Calculated properties

HSE06 on r2SCAN geometries run on InP (space group F-43m, cubic), P vacancy at the antiphase boundary on (110), after sliding sideways from the ideal structure, charge +1 (remark: not checked against measurements) finished: segregation energy at the site closest to the fault plane (negative = bound) = -0.607 eV
HSE06 at r2SCAN's lattice run on wurtzite GaN (space group P63mc), P on N's site, charge 0, C3v symmetry, local vibrational mode: the 2nd highest of 2, degenerate, in a phonon gap (remark: its lab check passed, but had no case like this) finished: harmonic frequency = 478 1/cm
r2SCAN run on amorphous Ga-Zn oxide (Ga:Zn = 2:1), O atom (bonded to 2 Ga and 1 Zn; 2.66 Å from the defect) at an O vacancy (charge +2; the missing O was bonded to 3 Ga; nearest metals Ga at 2.4 Å, Ga at 2.5 Å, Ga at 2.6 Å, Ga at 2.8 Å and Zn at 3.0 Å) (remark: such values missed their lab check; a learned potential made the glass; includes a lasting rearrangement of the glass; the sign means little, as η is near 1) finished: ¹⁷O quadrupole coupling C_Q (eQV_zz/h) = -5.52 MHz, η (EFG) = 1
transition-state theory on r2SCAN+rVV10 run on clean (100)-oriented TiN surface, bis(ethylcyclopentadienyl)ruthenium adsorbed on a full inhibitor layer of chlorotrimethylsilane (bound by SiMe3Cl → SiC3H9* + Cl*; 2.2 per nm²), less one molecule per cell,, 1.78 nm² cell (remark: not checked against measurements; with estimated vibrations) finished: Arrhenius parameter E_a of molecular desorption at 250 °C = 1.48 eV, log10(ν_des / s⁻¹) for desorption of the intact molecule at 250 °C = 18.2, decadic logarithm of the molecular desorption rate constant in s⁻¹ at 150 °C = 0.6, decadic logarithm of the molecular desorption rate constant in s⁻¹ at 250 °C = 4.0, decadic logarithm of the molecular desorption rate constant in s⁻¹ at 350 °C = 6.2
r2SCAN run on Si (space group Fd-3m, cubic), ordered alloy formed by replacing 1 out of every 32 Si atoms with C, neutral Si31C cell of symmetry I-43m, in tension along [111], other stresses relaxed (remark: past the peak, where the crystal may have given way) finished: E_strain at tensile strain ε = 13.1% = 172.6 meV/atom
ωB97M-V/SMD//B3LYP-D4 with no outer waters and a literature proton hydration energy run on aqueous half-reaction [IrCl6]²⁻ + e⁻ ⇌ [IrCl6]³⁻ (remark: this method missed its lab check; the method's mean absolute error on like measurements is 0.49 V) finished: E° vs SHE = 0.84 V
ωB97M-V/C-PCM//B3LYP-D4 run on aqueous cleavage of the Si-O bond of Si(CH2SiH3)(OH)2-OSiH3 (a cluster model of a low-k film or a silane's monolayer) by HF, 3 further explicit waters, etchant at 1 mol/L, associative path (remark: this method missed its lab check) finished: Gibbs free energy of the reactant complex relative to the separated reactants at 25 °C = 24.4 kJ mol⁻¹, G(TS1) − ΣG(isolated reactants) at 25 °C (Si–F bond formation and 2 H transfers) = 73.7 kJ mol⁻¹, G(first intermediate, adduct) − G(separated reactants) at 25 °C = 69.0 kJ mol⁻¹, second-intermediate free energy referenced to the free reactants (adduct, 25 °C) = 43.3 kJ mol⁻¹, ΔG(separated reactants → product complex) at 25 °C = 12.3 kJ mol⁻¹
r2SCAN+rVV10 run on polar Pca2₁ phase of Hf0.5Zr0.5O2 with 3.12 cat.% Ca and compensating vacancies on 1.56% of O sites, (001) film at +1% biaxial strain, one quasi-random Zr16Hf15CaO63 cell, single domain, axis 1 the long one and 3 along the polarization as counted from fluorite (remark: not checked against measurements) finished: piezoelectric charge constant d33,f of a clamped film, perpendicular to the film plane = -4.55 pm/V
r2SCAN+rVV10 run on P21/c HfO2 with 18.8% of the cations replaced by Si, stress-free, one quasi-random Hf26Si6O64 cell (remark: the monoclinic phase is strongly distorted) finished: mean Si charge state from Bader partitioning, positive for electron loss = 3.30 e, mean Hf charge state from Bader partitioning, positive for electron loss = 2.72 e, mean O charge state from Bader partitioning, positive for electron loss = -1.42 e
rev-vdW-DF2 run on CH3NH2_ads on cobalt (0001) finished: change in zero-point vibrational energy (ZPVE) upon adsorption = 0.08 eV, net charge of the adsorbed species by Bader analysis = 0.09 e, adsorption-induced work function change at a coverage of one adsorbate per 0.85 nm² = -1.12 eV, highest-frequency harmonic mode of the adsorbate = 3385 1/cm
BEEF-vdW on rescaled rev-vdW-DF2 geometries run on H at a subsurface interstitial site of Mo(110), the most weakly bound atom of an adsorbed layer of 10.7 H atoms/nm² (6 per cell), with the others left on the surface, most stable site up to 2.15 Å deep (remark: the same calculation in rev-vdW-DF2 missed its lab check on pure metals) finished: ΔE vs. H(ads) = 1.06 eV
CCSD(T)//ωB97X-D3(BJ) run on gas-phase EI fragmentation pathway POF2 + e⁻ → PF2 + O⁺ + 2e⁻ (remark: not checked against measurements) finished: thermodynamic energy threshold E_thr at 0 K = 18.61 eV
rev-vdW-DF2 run on O adatom on free-standing monolayer GeS (puckered) (remark: one charge is never the lowest in HSE06 (negative U); an unsure charge correction; such values missed their lab check) finished: E(-1/-2) - E_VBM = 1.26 eV, E_CBM - E(-1/-2) = 0.39 eV, CTL (-1/-2) w.r.t. vacuum = -3.89 eV
ωB97M-V/SMD//B3LYP-D4 run on cleavage of the Nb–O bond by H3PO4 in water for the NbO(OH)2-ONbO(OH)2 cluster model of Nb2O5, 3 further explicit waters, etchant at 1 mol/L, a path on which the metal first binds the new group (remark: this method missed its lab check; the change with temperature is unreliable; rough, as its top isn't a saddle; the metal has fewer neighbors than in many solids, so may react far more easily than its film; the metal may hold too few waters; ωB97M-V's barriers on metals are below measured ones; forms with a further bridge, which can be much lower, were left out) finished: effective activation Gibbs energy at 80 °C (maximum rise above the lowest preceding minimum, reactants included) = 42.5 kJ mol⁻¹, log10 k (Eyring, per bond, k in s⁻¹, 80 °C, 1 M etchant) = 6.6, effective activation Gibbs energy at 160 °C (maximum rise above the lowest preceding minimum, reactants included) = 45.8 kJ mol⁻¹, log10 k (Eyring, per bond, k in s⁻¹, 160 °C, 1 M etchant) = 7.4
r2SCAN + defect scattering theory run on LiAl3 (space group Pm-3m, cubic), Cl at an interstitial site (remark: not checked against measurements; a host atom left its site as it relaxed) finished: Δρ_0/c in the dilute limit = 11.0 μΩ cm per at.%
HSE06 run on Hf adatom on freestanding monolayer 1T-HfSe2 (remark: depends on the cell's size; not checked against measurements) finished: binding energy of the free neutral atom to the sheet (positive if bound) = 4.15 eV
r2SCAN+rVV10 run on adsorbate-free Si0.5Ge0.5(001)-(2×1) with its in-plane lattice constrained to that of Si (−2.0%), reaction SiH4(g) → SiH3* + H* (dissociative adsorption) at the two atoms of one dimer (bare Ge and bare Ge), 2.36 nm² cell (remark: one random arrangement of the alloy) finished: TS distance between the Si and Ge atoms that become bonded = 2.73 Å, TS distance between the H and Ge atoms that become bonded = 1.66 Å, TS bond length of the Si–H bond that is cleaved = 1.78 Å, ν_i(TS), lower bound = 332 1/cm
PBEsol run on C (space group Fd-3m, cubic), As_i migration, path: the lowest for long-range travel, charge +1 (remark: a change of spin could lower the barrier; the same calculation in r2SCAN missed its lab check) finished: lowest principal value of the elastic dipole difference, saddle point minus orientation-averaged ground state (positive = expansive) = -18.7 eV, ΔP_2 (ΔP_1 ≤ ΔP_2 ≤ ΔP_3), principal values of the saddle-point elastic dipole minus the orientation-averaged ground-state dipole, positive = expansive = 3.1 eV, maximum eigenvalue of the elastic dipole difference P_saddle − ⟨P_gs⟩, with ⟨ ⟩ the average over orientations (positive = expansive) = 20.8 eV
r2SCAN run on bixbyite In2O3 (space group Ia-3), Co on In's site, in its lowest form at each charge (remark: not checked against measurements) finished: relaxation volume ΔV_rel of the 0 charge state = -7.7 Å^3
RPBE ΔSCF on r2SCAN+rVV10 geometries run on gaseous tetraethylgermane (GeEt4), C atom (bonded to 3 H and C; one of 4 alike), isolated molecule finished: E_B(C 1s) (E_vac = 0, calibrated to one experimental line) = 290.31 eV, C 1s CLS relative to C coordinated to 4 H in an isolated CH4 molecule = -0.53 eV
HSE06 run on Al7InN8 (space group Cm, monoclinic), Ru replacing Al, an ordered alloy, on the 4b site with 4 N neighbours at a mean 1.90 Å (remark: less sure for a partly filled d or f shell; the host's gap may be too narrow) finished: E(-1/-2) - E_VBM = 4.14 eV, E_CBM - E(-1/-2) = 0.41 eV
rev-vdW-DF2 run on transition state for N penetration into the Al-terminated Al3Ta(110) surface, 1.4 N atoms/nm², between its most stable site on the surface and that up to 2.15 Å deep finished: maximum host-atom displacement Δr_max = 0.40 Å, elastic strain energy stored in the host lattice = 0.70 eV
PBE0-D3(BJ)//ωB97X-D3(BJ) run on gas-phase dissociation Pt(MeCp) → Pt + MeCp (remark: not checked against measurements; a ground state's spin is unsure) finished: dissociation energy at 0 K = 2.62 eV
HSE06 on r2SCAN geometries run on amorphous-phase Ga2O3, Ga atom (bonded to 5 O; 2.49 Å from the defect) at interstitial H (charge +1; as a hydroxyl; nearest metals Ga at 2.3 Å, Ga at 2.4 Å, Ga at 2.5 Å, Ga at 2.7 Å and Ga at 3.1 Å) (remark: such values missed their lab check; a learned potential made the glass) finished: nuclear quadrupole coupling constant C_Q of ⁷¹Ga = 22.3 MHz